First-principles data

hexagonal MoSi2, Au in an interstitial position | r2SCAN meta-GGA (remark: may be far off, from a poor partition) | Bader charge of the Au atom in charge state +1: -2.66 e | Bader charge of the Au atom in charge state -1: -2.62 e